ωB97M-V//ωB97X-D3(BJ) gives gaseous BH(AsH3) (name: (arsine)hydridoboron) (remark: a ground state's spin is unsure; a species has a lower, rearranged form; the neutral has a lower form) a singlet energy relative to the triplet (without ZPE) of -0.08 eV.